DFT results

At the hybrid DFT (HSE06) level, an N atom (bonded to 2 Si at 1.72 to 1.77 Å and 1 Ga at 1.97 Å; 0.0 Å from the defect's centre; 1.3 Å into the amorphous Si3N4 from the interface at the Ga face (0001) of GaN) at an N dangling bond (backed by two Si and one Ga) (charge -1; 1.3 Å into the amorphous Si3N4 from the interface at the Ga face (0001) of GaN) in a stack of Si3N4 on polar-face GaN (remark: one small model of the interface) shows a ground-state IAO charge of N of -1.02 e. According to hybrid DFT (HSE06), an N atom (bonded to 1 Si at 1.69 Å and 3 Ga at 1.98 to 2.04 Å; bonded to the added Si; 1.5 Å into the GaN from the interface at the Ga face (0001) of GaN) at a Ga dangling bond (backed by three N) with Si in place of the Ga (charge +2; 1.3 Å into the GaN from the interface at the Ga face (0001) of GaN) in a stack of SiO2 on the polar faces of GaN (remark: one small model of the interface) has a ground-state IAO charge of N of -0.94 e. At the hybrid DFT (HSE06) level, an N atom (bonded to 3 Si at 1.74 to 1.82 Å; 3.4 Å from the defect's centre; 0.7 Å into the amorphous Si3N4 from the interface) at an N vacancy (charge -1; 1.2 Å into the amorphous Si3N4 from the interface) in a stack of Si3N4-on-silicon system with (111) substrate orientation (remark: one small model of the interface) shows a ground-state IAO charge of N of -1.09 e. At the hybrid DFT (HSE06) level, an N atom (bonded to 2 Si at 1.66 to 1.69 Å with an angle of 138°; 3.5 Å from the defect's centre; 0.3 Å into the Si from the interface) at an N vacancy (charge -1; 3.2 Å into the amorphous Si2N2O from the interface) in a stack of Si2N2O on Si(001) (remark: one small model of the interface) shows a ground-state IAO charge of N of -1.12 e. According to hybrid DFT (HSE06), an N atom (bonded to 4 Ga at 1.92 to 2.00 Å; 2.0 Å from the defect's centre; 1.5 Å into the GaN from the interface at the Ga face (0001) of GaN) at a Ga dangling bond (backed by three N) (charge 0; spin moment 1 μB; 0.8 Å into the GaN from the interface at the Ga face (0001) of GaN) in a stack of Al2SiO5/GaN(0001) interface (remark: one small model of the interface) has a ground-state IAO charge of N of -0.85 e.